Calculated properties

r2SCAN run on one added water molecule (whole or as two hydroxyls) in amorphous InGaZnO4 of low density (5.24 g/cm³), at a site beside a void where it rests at charge 0 as two hydroxyls, with O bonded to Ga at 1.89 Å, In at 2.20 Å, and O bonded to Zn at 2.11 Å, Zn at 2.12 Å, In at 2.28 Å, Fermi level at the conduction band minimum, against water vapour (remark: a learned potential made the glass; not checked against measurements, and a related check on crystals missed; without dispersion; one site in one model; includes a lasting rearrangement of the glass) finished: ΔE_f (charge 0) = -1.53 eV
r²SCAN+rVV10//rev-vdW-DF2 run on cyclo[C(CH2CH3)(SiI)CHCHCHCH] adsorbed on Ru/Si-terminated CsCl-type RuSi(110) (remark: the same calculation in rev-vdW-DF2 missed its lab check) finished: E_form using CH4, SiH4, HI and H2 gases as references = 5.19 eV
DD-PBE0 run on O-site F dopant in amorphous InGaZnO (In/Ga/Zn = 3/1/2), at an O site originally bonded to In at 2.08 Å, In at 2.16 Å, In at 2.20 Å, In at 2.28 Å, Fermi level at the conduction band minimum, against ½F2 and ½O2 (remark: a learned potential made the glass; not checked against measurements; one site in one model) finished: ΔE_f (charge +1) = -0.22 eV, ΔE_f (charge -1) = 0.35 eV
r2SCAN run on O interstitial near the interfaces of a ZrO2/SiO2/Si(001) gate stack, 3.2 Å into the amorphous ZrO2 from interface 3, the second interface of SiO2 with ZrO2, bonded to 3 Zr at charge -2, Fermi level at the VBM of Si, against O2 molecules (remark: one site in one model; not converged with the cell's size; not checked against measurements) finished: ΔE_f, charge state -2 = -3.56 eV
r²SCAN+rVV10//rev-vdW-DF2 run on CH3N(C)CH(O)CHN(C)CH3_ads on cobalt (0001) (remark: the same calculation in rev-vdW-DF2 missed its lab check) finished: E_form using CH4, NH3, H2O and H2 gases as references = 8.86 eV
optB88-vdW//rev-vdW-DF2 run on Ru(CH2CHCHCH2)(CO)2_ads on ruthenium (0001) (remark: the same calculation in rev-vdW-DF2 missed its lab check) finished: formation energy referenced to solid Ru and gas-phase CH4, H2O and H2 = 5.30 eV
optB88-vdW//rev-vdW-DF2 run on BHCl_ads on rhodium (211) (remark: the same calculation in rev-vdW-DF2 missed its lab check; some starts fell apart, so it may be short-lived) finished: ΔE_f (vs. BH3(g), HCl(g), H2(g)) = -3.07 eV
r²SCAN+rVV10//rev-vdW-DF2 run on adsorbed SiCl2N(C(CH3)(NCH3))(CH3) on the Si-terminated CoSi2(111) surface (remark: the same calculation in rev-vdW-DF2 missed its lab check) finished: formation energy w.r.t. CH4(g), NH3(g), SiH4(g), HCl(g) and H2(g) = 0.42 eV
HISS run on an O vacancy in amorphous Ga-Zn oxide (Ga:Zn = 1:1), mean over sites, Fermi level at the conduction band minimum, against ½O2 (remark: a learned potential made the glass; not checked against measurements) finished: ΔE_f (charge +2) = 5.66 eV, ΔE_f (charge 0) = 4.20 eV
rev-vdW-DF2 run on SiFI on Si-terminated RhSi(011) in the MnP structure, indexed with b < a < c (remark: this method missed its lab check) finished: E_form using HF, SiH4, HI and H2 gases as references = -3.35 eV
optB88-vdW//rev-vdW-DF2 run on Mo2N(001) slab (β phase, Mo/N termination) with C2 adsorbed (remark: the same calculation in rev-vdW-DF2 missed its lab check) finished: ΔE_form (ref. CH4(g) and H2(g)) = 2.67 eV
r2SCAN run on interstitial fluorine in amorphous indium gallium zinc oxide (In:Ga:Zn = 4:1:1), at a site where it rests at charge -1 as a fluoride ion, with F bonded to In at 2.08 Å, In at 2.15 Å, In at 2.26 Å, Fermi level at the conduction band minimum, against ½F2 (remark: a learned potential made the glass; not checked against measurements; one site in one model) finished: ΔE_f (charge -1) = -2.78 eV
r²SCAN+rVV10//rev-vdW-DF2 run on CNCNC_ads on nickel (111) (remark: the same calculation in rev-vdW-DF2 missed its lab check) finished: ΔE_f (vs. CH4(g), NH3(g), H2(g)) = 7.60 eV
optB88-vdW//rev-vdW-DF2 run on Mo(CH3NCH2)(N(CH3)2)3 adsorbed on Si-terminated hexagonal MoSi2(10-11) (remark: the same calculation in rev-vdW-DF2 missed its lab check; some starts fell apart, so it may be short-lived) finished: formation energy referenced to solid Mo and gas-phase CH4, NH3 and H2 = 6.39 eV
DD-PBE0 run on O-site N in amorphous In-Zn mixed oxide ([In]:[Zn] = 1:1), at an O site originally bonded to Zn at 1.96 Å, In at 2.09 Å, In at 2.14 Å, Zn at 2.22 Å, Fermi level at the conduction band minimum, against ½N2 and ½O2 (remark: a learned potential made the glass; not checked against measurements, and a related check on crystals missed; one site in one model) finished: ΔE_f (charge -1) = 4.11 eV
rev-vdW-DF2 run on Al(CH3)3Br on Al-terminated Al3Ti(110) (remark: this method missed its lab check) finished: formation energy referenced to solid Al and gas-phase HBr, CH4 and H2 = -0.15 eV
rev-vdW-DF2 run on CH3CH2CH2CH2_ads on iridium (211) (remark: this method missed its lab check) finished: ΔE_form (ref. CH4(g) and H2(g)) = 1.39 eV
rev-vdW-DF2 run on MoO(OH)Cl2 adsorbed on Mo(110) (remark: this method missed its lab check) finished: formation energy referenced to solid Mo and gas-phase HCl, H2O and H2 = -5.16 eV
optB88-vdW//rev-vdW-DF2 run on CH(SiH)CHCHCHCH ring adsorbed on the silicon-terminated (210) face of TiSi (axes ordered b < c < a) (remark: the same calculation in rev-vdW-DF2 missed its lab check) finished: ΔE_f (vs. SiH4(g), CH4(g), H2(g)) = 4.84 eV
DD-PBE0 run on N on O's site in amorphous In-Zn oxide (In:Zn = 2:1), at an O site originally bonded to In at 2.13 Å, In at 2.17 Å, In at 2.18 Å, In at 2.24 Å, Fermi level at the conduction band minimum, against ½N2 and ½O2 (remark: a learned potential made the glass; not checked against measurements, and a related check on crystals missed; a single hole may be bound too weakly; one site in one model) finished: ΔE_f (charge 0) = 4.84 eV
r²SCAN+rVV10//rev-vdW-DF2 run on H adsorbed on the Al/Ni-terminated (110) surface of NiAl with 4.3 preadsorbed I atoms per nm², 0.94 nm² cell (remark: the same calculation in rev-vdW-DF2 missed its lab check on clean surfaces) finished: ΔE_form, H2(g) reference = -0.25 eV, change in adsorption energy relative to the clean surface (positive = weaker binding) = 0.20 eV
HSE06 run on an O vacancy holding one H in amorphous In-Ga oxide (In:Ga = 3:1), mean over 3 sites with 4 In around the site, Fermi level at the conduction band minimum, against ½O2 and ½H2 (remark: a learned potential made the glass; not checked against measurements; some of its traps are shallow in r2SCAN, and may ionise in a larger cell) finished: ΔE_f (charge -1) = 5.07 eV
optB88-vdW//rev-vdW-DF2 run on Ta((CH3)3CN)(N(CH3)2)(NH3) adsorbed on N-terminated ε-TaN(10-11) (remark: the same calculation in rev-vdW-DF2 missed its lab check) finished: formation energy referenced to solid Ta and gas-phase CH4, NH3 and H2 = -0.05 eV
r2SCAN run on interstitial H in amorphous In2O3, mean over sites, Fermi level at the conduction band minimum, against ½H2 (remark: a learned potential made the glass; not checked against measurements; some of its traps are shallow in r2SCAN, and may ionise in a larger cell) finished: ΔE_f (charge -1) = 0.97 eV